DFT results

Task: estimate the r2SCAN result for neutral Va_La in Ba₂LaNbO₆ (space group I4/m, tetragonal) (40-atom cell, from the pure elements) (remark: doubtful: it includes the strain energy of another functional's geometry).
Answer: defect formation energy 12.4 eV

Task: estimate the r2SCAN result for neutral Va_O (site 1 of 6) in MgZnSn₃O₈ (space group Cm, monoclinic) (26-atom cell, from the pure elements).
Answer: defect formation energy 4.3 eV

Task: estimate the HSE06+D3(BJ) result for neutral Ta_Sn (site 1 of 2) in TaSn₃S₈ (space group P3̄m1, trigonal) (36-atom cell, from the pure elements) (remark: doubtful: it includes the strain energy of another functional's geometry).
Answer: defect formation energy -1.2 eV

Task: estimate the PBEsol result for neutral As_Ga (site 1 of 4) in Ga₂AlN₂As (space group Pm, monoclinic) (24-atom cell, from the pure elements).
Answer: defect formation energy 2.5 eV

Q: What does r2SCAN give for neutral Va_Sc (site 2 of 3) in Sc₂InN₃ (space group P4/mmm, tetragonal) (48-atom cell, from the pure elements)?
A: The defect formation energy is 9.9 eV.

Task: estimate the r2SCAN result for neutral Va_Al in Ag₄Zn₂Al (space group Cmmm, orthorhombic) (28-atom cell, from the pure elements) (remark: doubtful: it includes the strain energy of another functional's geometry).
Answer: defect formation energy 1.1 eV

Q: What does PBEsol give for neutral Al_Ge (site 1 of 2) in Al₂Ge₂O₇ (space group P2₁/m, monoclinic) (44-atom cell, from the pure elements)?
A: The defect formation energy is -1.7 eV.

Task: estimate the r2SCAN result for neutral Zr_V in ZrVO₄F (space group C2/m, monoclinic) (28-atom cell, from the pure elements).
Answer: defect formation energy 1.0 eV

Task: estimate the MACE-MPA-0 (machine-learned potential) result for neutral Cᵢ in Ti₄TaC₄ (space group I4/m, tetragonal) (36-atom cell, from the pure elements).
Answer: defect formation energy -1.9 eV

Q: What does WC give for neutral Se_Te (site 5 of 5) in Ge₈SSe₂Te₅ (space group Pm, monoclinic) (32-atom cell, from the pure elements) (remark: doubtful: it includes the strain energy of another functional's geometry)?
A: The defect formation energy is -0.2 eV.

Q: What does r2SCAN give for neutral Va_Ir in IrRhCo₂ (space group I4̄m2, tetragonal) (36-atom cell, from the pure elements)?
A: The defect formation energy is 1.4 eV.

Q: What does PBEsol give for a neutral Sb vacancy (site 1 of 8) in InGa3Sb4 (space group R3m) (48-atom cell, from the pure elements) (remark: doubtful)?
A: The defect formation energy is 2.8 eV.